Simulation summary

According to r²SCAN ΔSCF on r²SCAN+rVV10 geometries, a surface Ru atom (bonded to 9 Ru, and to 2 Si of the adsorbate; 0.1 Å above the adsorbate-free surface's top heavy atom) beside reacted Si2Cl6 (split into ClSi (on Ru), 3 × Cl (on Ru) and Cl2Si (on Ru)) on bare Ru(0001) (coverage 0.99 per nm²) (remark: its lab check passed, but had no case like this; other products may be lower) has a Ru 3d5/2 BE (vs. E_F, one-point calibration to experiment) of 279.70 eV, a ΔE_B(Ru 3d5/2) relative to the substrate line of -0.30 eV, a Ru 3d5/2 CLS in the initial-state approximation, relative to the substrate peak of -0.41 eV and a final-state contribution to the Ru 3d5/2 core-level shift relative to the substrate peak of 0.11 eV.

According to r²SCAN ΔSCF on r²SCAN+rVV10 geometries, a surface Ru atom (bonded to 6 Al and 4 Ru, and to C of the adsorbate; 0.1 Å above the adsorbate-free surface's top heavy atom) beside reacted GaMe3 (split into CH3Ga (on Ru), CH3 (on Ru) and CH3 (on Al and Ru)) on bare RuAl(110) surface (coverage 1.00 per nm²) (remark: its lab check passed, but had no case like this; its calibration, in a metal, may not carry over; other products may be lower) has a Ru 3d5/2 BE (vs. E_F, one-point calibration to experiment) of 278.79 eV.